When the reaction HCOOH* → HCO* + OH* on Ir(211) precovered with 1.6 hfac per nm² (1.82 nm² cell, hfac: hexafluoroacetylacetonate) is calculated with optB88-vdW//rev-vdW-DF2 (remark: the same calculation in rev-vdW-DF2 missed its lab check on clean surfaces' barriers; the barrier may be too high, as the path starts above the reactants' lowest state), the Ea from the adsorbed reactant is 0.97 eV and the reverse activation barrier from the separately adsorbed products is 1.55 eV.
When SiH(CH₃)₃* → Si(CH₃)₃* + H* on Mo(110) already carrying 10.7 × 10¹⁴ O adatoms/cm² (1.12 nm² of surface per periodic cell) is calculated with r2SCAN+rVV10//rev-vdW-DF2 (remark: the same calculation in rev-vdW-DF2 missed its lab check on clean surfaces' barriers; the layer has a lower arrangement that the search missed; the barrier may be too high, as the path starts above the reactants' lowest state; the saddle has no imaginary mode on a rigid slab), the Ea from the adsorbed reactant is 0.93 eV.
We ran r2SCAN+rVV10//rev-vdW-DF2 on the reaction Ru(CH2CHCHCH2)(PhEt)* → Ru(CH2CHCHCH2)* + PhEt* on Ru(0001) precovered with 7.5 H per nm² (1.59 nm² cell, PhEt: ethylbenzene) (remark: the same calculation in rev-vdW-DF2 missed its lab check on clean surfaces' barriers; a bond is so stretched that an adsorbate may be little more than its pieces) and found that its Ea from the adsorbed reactant is 0.03 eV.
We ran rev-vdW-DF2 on the surface reaction Ni(CH₃N(CH₃)CH₂CHN(CH₃)CH₃)Cl₂(ads) → NiCl₂(ads) + CH₃N(CH₃)CH₂CHN(CH₃)CH₃(ads) on Al-terminated NiAl(100) (remark: this method missed its lab check; the saddle has no imaginary mode on a rigid slab; an earlier saddle may be higher) and found that its Ea from the adsorbed reactant is 0.26 eV.
We ran optB88-vdW//rev-vdW-DF2 on loss of one H atom from adsorbed CHOH to the surface, forming HCO* and H*, on Al-terminated Ni₂Al₃(10-11) (remark: the same calculation in rev-vdW-DF2 missed its lab check) and found that its Ea from the adsorbed reactant is 0.65 eV.
When the reaction Rh(acac)(cod)* → Rh(acac)* + cod* on Rh(111) precovered with 5.1 O per nm² (1.57 nm² cell, acac: acetylacetonate, cod: 1,5-cyclooctadiene) is calculated with rev-vdW-DF2 (remark: this method missed its lab check on clean surfaces' barriers; the barrier may be far too high, as the path may not begin at the reactant's lowest pose; only an estimate, as no saddle converged), the Ea from the adsorbed reactant is 2.01 eV.
We ran RPBE//rev-vdW-DF2 on the reaction Ni(iPr-dad)2* → Ni(CH3CH(CH3)NCHCHNC(CH3)CH3)(iPr-dad)* + H* on Ni/Si-terminated NiSi(111) precovered with 3.9 I per nm² (1.54 nm² cell, iPr-dad: 1,4-diisopropyl-1,4-diazabutadiene) (remark: the reactant is unbound in this method, so this means little) and found that its Ea from the adsorbed reactant is 1.76 eV.
When the reaction Co(Me-amd)2* → Co(CH3NC(CH2)NCH3)(Me-amd)* + H* on Si-terminated CoSi2(111) precovered with 2.7 N(CH3)2 per nm² (1.49 nm² cell, Me-amd: N,N'-dimethylacetamidinate) is calculated with r2SCAN+rVV10//rev-vdW-DF2 (remark: the same calculation in rev-vdW-DF2 missed its lab check on clean surfaces' barriers; an adsorbed state may be short-lived; may be bound too weakly, as this method favours another spin), the Ea from the adsorbed reactant is 0.68 eV.
We ran optB88-vdW//rev-vdW-DF2 on SiH₃N(CH₃)₂(ads) → N(CH₃)₂(ads) + SiH₃(ads) on Si-terminated WSi₂(112) (tetragonal phase) precovered with 12.9×10¹⁴ O atoms/cm² (1.24 nm² of surface per periodic cell) (remark: the same calculation in rev-vdW-DF2 missed its lab check on clean surfaces' barriers; the surface itself rearranges; may include a further rebuilding of the surface) and found that its Ea from the adsorbed reactant is 1.77 eV and its transition-state energy relative to the gas-phase reactant is 0.14 eV.
When the reaction Zr(CH3O)(MeCp)(CH3)* → Zr(MeCp)(CH3)* + CH3O* on Si-terminated ZrSi2(021) (axes c < a < b) is calculated with rev-vdW-DF2 (remark: this method missed its lab check), the Ea from the adsorbed reactant is 0.74 eV.
We ran optB88-vdW//rev-vdW-DF2 on AlH(CH₃)Cl* → AlHCl* + CH₃* on Al/Ru-terminated RuAl(110) (remark: the same calculation in rev-vdW-DF2 missed its lab check; only an estimate, as no saddle converged) and found that its Ea from the adsorbed reactant is 0.28 eV and its transition-state energy relative to the gas-phase reactant is -2.54 eV.
When the reaction Co(iPr-amd)2* → Co(CH3CH(CH2)NC(CH3)NCH(CH3)CH3)(iPr-amd)* + H* on Co/Si-terminated CoSi(100) precovered with 2.6 CH3 per nm² (1.56 nm² cell, iPr-amd: N,N'-diisopropylacetamidinate) is calculated with r2SCAN+rVV10//rev-vdW-DF2 (remark: the same calculation in rev-vdW-DF2 missed its lab check on clean surfaces' barriers; a bond is so stretched that an adsorbate may be little more than its pieces; the energy of spin polarization is rev-vdW-DF2's; the slab's lower magnetic state isn't used; may be bound too weakly, as this method favours another spin), the Ea from the adsorbed reactant is 0.95 eV.
When the reaction RuCl2(CO)3* → RuCl(CO)3* + Cl* on Ru/Si-terminated CsCl-type RuSi(110) precovered with 5.1 Cl per nm² (0.97 nm² cell) is calculated with optB88-vdW//rev-vdW-DF2 (remark: the same calculation in rev-vdW-DF2 missed its lab check on clean surfaces' barriers; the surface itself rearranges; an adsorbed state may be short-lived; the layer rearranges into a higher form than its reference, and a lower one may exist), the Ea from the adsorbed reactant is 0.31 eV.
We ran r2SCAN+rVV10//rev-vdW-DF2 on Hf(NH₃)I₃(a) → Hf(NH₃)I₂(a) + I(a) on HfN(100)-Hf/N (remark: the same calculation in rev-vdW-DF2 missed its lab check) and found that its Ea from the adsorbed reactant is 0.19 eV.
When the reaction cyclo[CCH2CHCHCHCHCH2CH]* → cyclo[CCCH2CHCHCHCHCH2]* + H* on Al/Cu-terminated θ-CuAl2(101) is calculated with RPBE//rev-vdW-DF2 (remark: the surface itself rearranges), the Ea from the adsorbed reactant is 1.17 eV.
When the reaction H2* → 2 H* on Al-terminated γ-TiAl(110) precovered with 7.3 I per nm² (1.37 nm² of surface per periodic cell) is calculated with r2SCAN+rVV10//rev-vdW-DF2 (remark: the same calculation in rev-vdW-DF2 missed its lab check on clean surfaces' barriers; the surface itself rearranges; the layer rearranges into a lower form than its reference; an adsorbed state may be short-lived; counts from the reactant's rearranged layer; the search may have missed a lower arrangement of the layer; may include a further rebuilding of the surface; the saddle is mainly another motion than the bond's breaking; the slab's lower magnetic state isn't used), the Ea from the adsorbed reactant is 0.80 eV and the reverse activation barrier from the separately adsorbed products is 2.94 eV.
We ran optB88-vdW//rev-vdW-DF2 on the reaction SiH2F2* → SiHF2* + H* on Si-terminated Mo5Si3(110) (remark: the same calculation in rev-vdW-DF2 missed its lab check; the barrier may be too low, as DFT didn't follow the whole path; it probably has a faster way to split) and found that its Ea from the adsorbed reactant is 0.03 eV and its transition-state energy relative to the gas-phase reactant is -1.07 eV.
When the surface reaction Si₃H₈(a) → SiH₃SiH₂(a) + SiH₃(a) on Si-terminated NbSi₂(10-12) with Cl preadsorbed at 9.1 atoms nm⁻² (1.53 nm² of surface per periodic cell) is calculated with RPBE//rev-vdW-DF2 (remark: the surface itself rearranges; an adsorbed state may be short-lived; it may split as it lands; the layer has a lower arrangement that the search missed; the layer rearranges into a higher form than its reference, and a lower one may exist; the search may have missed a lower arrangement of the layer; may include a further rebuilding of the surface; getting through the layer probably has a higher barrier; only an estimate, as no saddle converged; the reactant is unbound in this method, so this means little), the Ea from the adsorbed reactant is 2.52 eV.
We ran RPBE//rev-vdW-DF2 on SiH₃Cl* → SiH₂Cl* + H* on Mo₃Si(110), Si-terminated, 3.7 N(CH₃)₂ nm⁻² precoverage (1.35 nm² of surface per periodic cell) (remark: an adsorbed state may be short-lived; the layer rearranges into a higher form than its reference, and a lower one may exist; the search may have missed a lower arrangement of the layer) and found that its Ea from the adsorbed reactant is 0.47 eV.
We ran rev-vdW-DF2 on the reaction Ti(C6H6)2* → Ti(C6H6)* + C6H6* on Si-terminated C54-TiSi2(111) precovered with 1.7 C6H6 per nm² (1.82 nm² of surface per periodic cell) (remark: this method missed its lab check on clean surfaces' barriers; the path may rise further; only an estimate, as no saddle converged) and found that its Ea from the adsorbed reactant is 0.91 eV.
We ran RPBE//rev-vdW-DF2 on the reaction Al(C2H5)3* → Al(C2H5)2* + C2H5* on Al/Rh-terminated RhAl(110) precovered with 5.9 Cl per nm² (1.01 nm² cell) (remark: the layer rearranges into a higher form than its reference, and a lower one may exist; it may split as it lands; the saddle has no imaginary mode on a rigid slab; the reactant is unbound in this method, so this means little) and found that its Ea from the adsorbed reactant is 0.22 eV.
When the reaction SiH3* → SiH2* + H* on Si-terminated HfSi(210) (axes b < c < a) is calculated with r2SCAN+rVV10//rev-vdW-DF2 (remark: the same calculation in rev-vdW-DF2 missed its lab check), the Ea from the adsorbed reactant is 0.27 eV.
When SiH₃Cl* → SiH₂Cl* + H* on NiSi₂(111), Si-terminated, 7.8 CO nm⁻² precoverage (1.15 nm² of surface per periodic cell) is calculated with RPBE//rev-vdW-DF2 (remark: the surface itself rearranges; the layer rearranges into a lower form than its reference; an adsorbed state may be short-lived; the layer has a lower arrangement that the search missed; counts from the reactant's rearranged layer; the layer is metastable; the reactant is unbound in this method, so this means little), the Ea from the adsorbed reactant is 1.37 eV.